Computed values

[a collision-limit estimate on ωB97M(2)//PBE0-D3(BJ)] gas-phase reaction Ta(nBu)Cl4 → TaCl4 + nBu (remark: not checked against measurements): log10(k∞,max/s⁻¹) at 200 °C = -4.7, log10(k∞,max/s⁻¹) at 300 °C = -0.3, log10(k∞,max/s⁻¹) at 400 °C = 2.8
[a collision-limit estimate on r2SCAN-D4//PBE0-D3(BJ)] gas-phase reaction SnMe2Cl2 → SnMe2Cl + Cl (remark: not checked against measurements): log10(k∞,max/s⁻¹) at 200 °C = -25.8, log10(k∞,max/s⁻¹) at 300 °C = -18.3, log10(k∞,max/s⁻¹) at 400 °C = -13.0
[a collision-limit estimate on ωB97M(2)//PBE0-D3(BJ)] gas-phase reaction Zr(CH2tBu)(NMe2)3 → Zr(NMe2)3 + CH2tBu (remark: not checked against measurements): log10(k∞,max/s⁻¹) at 200 °C = -12.6, log10(k∞,max/s⁻¹) at 300 °C = -6.8, log10(k∞,max/s⁻¹) at 400 °C = -2.8
[a collision-limit estimate on ωB97M(2)//PBE0-D3(BJ)] gas-phase reaction LaCl3(CO) → LaCl3 + CO (remark: not checked against measurements): log10(k∞,max/s⁻¹) at 200 °C = 11.8, log10(k∞,max/s⁻¹) at 300 °C = 12.7
[a collision-limit estimate on r2SCAN-D4//PBE0-D3(BJ)] the gas-phase reaction Ir(Me-amd)(CO)2 → Ir(Me-amd)(CO) + CO, Me-amd: N,N'-dimethylacetamidinato (remark: not checked against measurements): log10(k∞,max/s⁻¹) at 200 °C = -14.9, log10(k∞,max/s⁻¹) at 300 °C = -9.1, log10(k∞,max/s⁻¹) at 400 °C = -5.0
[a collision-limit estimate on ωB97M(2)//PBE0-D3(BJ)] gas-phase reaction SbCl2(NCO) → SbCl2 + NCO (remark: not checked against measurements): log10(k∞,max/s⁻¹) at 200 °C = -18.6, log10(k∞,max/s⁻¹) at 300 °C = -12.1, log10(k∞,max/s⁻¹) at 400 °C = -7.6
[a collision-limit estimate on CCSD(T)//PBE0-D3(BJ)] gas-phase reaction Si(NMe2)3(OSiMe3) → Si(NMe2)3 + OSiMe3 (remark: not checked against measurements): log10(k∞,max/s⁻¹) at 200 °C = -44.7, log10(k∞,max/s⁻¹) at 300 °C = -33.2, log10(k∞,max/s⁻¹) at 400 °C = -25.1
[a collision-limit estimate on r2SCAN-D4//PBE0-D3(BJ)] gas-phase reaction Fe(CO)4(OH2) → Fe(CO)4 + H2O (remark: not checked against measurements; a ground state's spin is unsure; at the collision or kT/h limit): log10(k∞,max/s⁻¹) at 300 °C = 13.1, log10(k∞,max/s⁻¹) at 400 °C = 13.1